DFT results

With HSE06 on r²SCAN geometries, we obtain for a Ga atom (bonded to 5 O; 3.55 Å from the defect) at an O vacancy holding one H (charge +1; as H on metal; the missing O was bonded to 1 In, 1 Ga and 2 Zn; nearest metals Ga at 2.0 Å, Zn at 2.2 Å, Zn at 2.4 Å, In at 3.0 Å and Ga at 3.1 Å) in non-crystalline InGaZnO4 (remark: such values missed their lab check; a learned potential made the glass) a quadrupole coupling C_Q of ⁷¹Ga of -26.8 MHz.
Calculations on a Ga atom (bonded to 4 O; to 5 O without the defect; 2.71 Å from the defect) at an O vacancy (charge +2; the missing O was bonded to 3 Ga; nearest metals Ga at 2.3 Å, Ga at 2.4 Å, Ga at 2.7 Å, Ga at 3.0 Å and Ga at 3.3 Å) in amorphous Ga2O3 with DFT-r2SCAN (remark: such values missed their lab check; a learned potential made the glass; the sign means little, as η is near 1) yield a quadrupole coupling C_Q of ⁷¹Ga of 38.2 MHz and a field-gradient asymmetry η of 0.90.
Calculations on a Ga atom (bonded to 4 O; 2.83 Å from the defect) at an O vacancy (charge 0; the missing O was bonded to 3 Ga; nearest metals Ga at 1.4 Å, Ga at 1.6 Å, Ga at 2.1 Å, Ga at 2.8 Å and Ga at 3.4 Å) in amorphous In-Ga-Zn-O (In:Ga:Zn = 1:4:1) with LAK on r²SCAN geometries (remark: such values missed their lab check; a learned potential made the glass) yield a quadrupole coupling C_Q of ⁷¹Ga of -14.3 MHz.
With LAK on r²SCAN geometries, we obtain for a Ga atom (bonded to 5 O; 2.47 Å from the defect) at interstitial H (charge -1; as a hydroxyl; nearest metals Ga at 2.5 Å, Ga at 2.6 Å, Ga at 2.6 Å, Ga at 2.6 Å and In at 2.6 Å) in amorphous In-Ga-Zn-O (In:Ga:Zn = 1:2:1) (remark: such values missed their lab check; a learned potential made the glass; metals trap two of the electrons, and in HSE06 such forms are almost never as stable as charge +1) a quadrupole coupling C_Q of ⁷¹Ga of -20.9 MHz.
With r²SCAN with semicore states, we obtain for a Ga atom (bonded to 5 O at 1.83 to 2.00 Å) in a-Ga-Zn-O (cation ratio Ga:Zn = 5:1) (defect-free, quenched sample 1) (remark: such values missed their lab check; a learned potential made the glass) a quadrupole coupling C_Q of ⁷¹Ga of -8.4 MHz.
With DFT-r2SCAN, we obtain for a Ga atom (bonded to 4 O; 3.82 Å from the defect) at an O vacancy (charge +2; the missing O was bonded to 2 In, 1 Ga and 1 Zn; nearest metals Ga at 2.0 Å, In at 2.1 Å, In at 2.5 Å, Zn at 2.6 Å and Zn at 3.2 Å) in amorphous In-Ga-Zn-O (In:Ga:Zn = 4:2:3) (remark: such values missed their lab check; a learned potential made the glass) a quadrupole coupling C_Q of ⁷¹Ga of 17.9 MHz and a field-gradient asymmetry η of 0.46.
Calculations on a Ga atom (neighbours O at 1.81, 1.84, 1.87 and 1.87 Å; nearest metal Ga at 3.10 Å; 3.6 Å from the defect) at an O vacancy (charge +2; the missing O was bonded to 1 In and 2 Ga; nearest metals Ga at 1.8 Å, Ga at 2.2 Å, In at 2.7 Å, Ga at 3.5 Å and Ga at 3.5 Å) in amorphous In-Ga oxide (In:Ga = 1:2) with DFT-r2SCAN (remark: such values missed their lab check; a learned potential made the glass; includes a lasting rearrangement of the glass) yield a quadrupole coupling C_Q of ⁷¹Ga of -10.9 MHz and a field-gradient asymmetry η of 0.43.
With DFT-r2SCAN, we obtain for a Ga atom (bonded to 5 O; 3.58 Å from the defect) at an O vacancy (charge 0; the missing O was bonded to 1 Ga and 3 Zn; nearest metals Zn at 1.4 Å, Ga at 1.6 Å, Zn at 2.0 Å, Zn at 2.0 Å and Ga at 3.1 Å) in amorphous In-Ga-Zn oxide (In:Ga:Zn = 1:3:2) (remark: such values missed their lab check; a learned potential made the glass) a quadrupole coupling C_Q of ⁷¹Ga of 24.7 MHz and a field-gradient asymmetry η of 0.26.